Computed values

Calculations on a neutral B interstitial in CaTl3 (Pm-3m) (32-atom cell) with DFT (PBEsol) yield a density of states within about 0.4 eV of the Fermi level of 0.533 states/eV per atom.